Computed values

At the transition-state theory on r2SCAN+rVV10 level, the reaction HfCp(NMe2)3 → Hf(C5H5)(NMe2)2* + NMe2* (HfCp(NMe2)3 = (cyclopentadienyl)tris(dimethylamido)hafnium) at a full inhibitor layer of isopropanol (bound by iPrOH → C3H7O* + ½ H2; 3.4 per nm²), less one molecule per cell, on Cu(111) (clean surface) (1.48 nm² surface unit cell, gas-phase pressure of 10 Pa) (remark: not checked against measurements; a lower path may exist; the inhibitors move aside, over an unknown barrier; the product can fall back, so it assumes a further step that takes 1 s; with estimated vibrations) shows a log10(net TOF / s⁻¹) at 150 °C, without competing reactions of -29.3, a log10(net TOF / s⁻¹) at 250 °C, without competing reactions of -27.0 and a log10(net TOF / s⁻¹) at 350 °C, without competing reactions of -25.4.